First-principles data

| compound | symmetry | case | functional | remark | result |
|---|---|---|---|---|---|
| cubic scandium(III) oxide | - | carbon atom occupying an oxygen lattice site (C_O) | DFT-r2SCAN | the spin is unsure | number of singly occupied orbitals in the +6 charge state 0.0 |
| ordered Mg0.5Zn0.5Se | P-4m2 | platinum atom occupying a magnesium lattice site (Pt_Mg), chemically ordered alloy | r2SCAN+rVV10 | the spin is unsure | number of singly occupied orbitals in the 0 charge state 2; number of singly occupied orbitals in the -1 charge state 1; number of singly occupied orbitals in the -2 charge state 0.0; Pt local moment for q = 0 (PAW sphere) 0.94 μB; Pt local moment for q = -1 (PAW sphere) 0.52 μB |
| fluorite cerium(IV) oxide | - | cadmium atom occupying a cerium lattice site (Cd_Ce) | DFT-r2SCAN | - | number of singly occupied orbitals in the +3 charge state 1; number of singly occupied orbitals in the +2 charge state 0.0; number of singly occupied orbitals in the +1 charge state 1; number of singly occupied orbitals in the 0 charge state 0.0; number of singly occupied orbitals in the -2 charge state 0.0 |
| ordered Mg0.125Zn0.875Se | F-43m | silver atom occupying a magnesium lattice site (Ag_Mg), chemically ordered alloy | DFT-r2SCAN | - | number of singly occupied orbitals in the 0 charge state 1; number of singly occupied orbitals in the -1 charge state 0.0 |
| ordered Ga0.75Al0.25P | P-43m | iron at an interstitial site (Fe_i), chemically ordered alloy | DFT-r2SCAN | a lower state may be missing | number of singly occupied orbitals in the +2 charge state 4; number of singly occupied orbitals in the +1 charge state 3; number of singly occupied orbitals in the 0 charge state 2; Fe local moment for q = +2 (PAW sphere) 3.09 μB; Fe local moment for q = +1 (PAW sphere) 2.67 μB; Fe local moment for q = 0 (PAW sphere) 2.15 μB |
| cristobalite-like germanium(IV) selenide | I-42d | nickel atom occupying a germanium lattice site (Ni_Ge) | r2SCAN+rVV10 | - | number of singly occupied orbitals in the -1 charge state 3; number of singly occupied orbitals in the -2 charge state 2; Ni local moment for q = -1 (PAW sphere) 1.38 μB; Ni local moment for q = -2 (PAW sphere) 1.30 μB |
| ordered Hf0.5Zr0.5O2 | P-1 | platinum atom occupying a zirconium lattice site (Pt_Zr), chemically ordered alloy | DFT-r2SCAN | the spin is unsure | number of singly occupied orbitals in the +1 charge state 1; number of singly occupied orbitals in the 0 charge state 0.0; number of singly occupied orbitals in the -2 charge state 0.0; number of singly occupied orbitals in the -4 charge state 0.0; Pt local moment for q = +1 (PAW sphere) 0.36 μB |
| 3R-molybdenum(IV) sulfide | - | palladium at an interstitial site (Pd_i) | r2SCAN+rVV10 | a lower state may be missing; the spin is unsure | number of singly occupied orbitals in the +1 charge state 1; number of singly occupied orbitals in the 0 charge state 0.0; Pd local moment for q = +1 (PAW sphere) 0.21 μB |
| hafnium dioxide (HfO2) | Pca21 | arsenic atom occupying an oxygen lattice site (As_O), 4a site, nearest neighbours 3 Hf + 1 O, d_avg = 2.21 Å | DFT-r2SCAN | - | number of singly occupied orbitals in the +7 charge state 0.0 |
| monoclinic zirconium oxide | - | carbon at an interstitial site (C_i) | DFT-r2SCAN | the spin is unsure; a lower state may be missing | number of singly occupied orbitals in the -2 charge state 0.0 |
| ordered In0.25Al0.75As | P-43m | niobium atom occupying an aluminum lattice site (Nb_Al), chemically ordered alloy | DFT-r2SCAN | the spin is unsure | number of singly occupied orbitals in the +2 charge state 0.0; number of singly occupied orbitals in the +1 charge state 1; number of singly occupied orbitals in the 0 charge state 2; number of singly occupied orbitals in the -1 charge state 3; Nb local moment for q = +1 (PAW sphere) 0.78 μB; Nb local moment for q = 0 (PAW sphere) 1.38 μB |
| silicon carbodiimide nitride (Si2CN4) | Aea2 | copper at an interstitial site (Cu_i) | DFT-r2SCAN | the spin is unsure; a lower state may be missing | number of singly occupied orbitals in the +2 charge state 1; number of singly occupied orbitals in the +1 charge state 0.0; number of singly occupied orbitals in the -1 charge state 0.0; number of singly occupied orbitals in the -2 charge state 1; number of singly occupied orbitals in the -3 charge state 0.0; Cu local moment for q = +2 (PAW sphere) 0.51 μB |
| orthorhombic antimony(III) selenide | Pnma | titanium at an interstitial site (Ti_i) | r2SCAN+rVV10 | the spin is unsure; a lower state may be missing | number of singly occupied orbitals in the +4 charge state 0.0; number of singly occupied orbitals in the +3 charge state 1; number of singly occupied orbitals in the +2 charge state 2; number of singly occupied orbitals in the 0 charge state 0.0; number of singly occupied orbitals in the -1 charge state 1; number of singly occupied orbitals in the -2 charge state 0.0 |
| zinc-blende cadmium(II) sulfide | F-43m | palladium atom occupying a cadmium lattice site (Pd_Cd) | DFT-r2SCAN | the spin is unsure | number of singly occupied orbitals in the +1 charge state 3; number of singly occupied orbitals in the 0 charge state 2; number of singly occupied orbitals in the -1 charge state 1; Pd local moment for q = +1 (PAW sphere) 1.16 μB; Pd local moment for q = 0 (PAW sphere) 1.00 μB; Pd local moment for q = -1 (PAW sphere) 0.63 μB |
| tungstic oxide (WO3) | P21/c | nickel at an interstitial site (Ni_i) | DFT-r2SCAN | a lower state may be missing | number of singly occupied orbitals in the +4 charge state 0.0; number of singly occupied orbitals in the +3 charge state 1; number of singly occupied orbitals in the +2 charge state 2; number of singly occupied orbitals in the +1 charge state 1; number of singly occupied orbitals in the 0 charge state 2 |
| zinc telluride (ZnTe) | - | niobium atom occupying a zinc lattice site (Nb_Zn) | r2SCAN+rVV10 | the spin is unsure | number of singly occupied orbitals in the +1 charge state 2; number of singly occupied orbitals in the 0 charge state 3; number of singly occupied orbitals in the -1 charge state 4; Nb local moment for q = +1 (PAW sphere) 1.45 μB; Nb local moment for q = 0 (PAW sphere) 1.86 μB; Nb local moment for q = -1 (PAW sphere) 2.16 μB |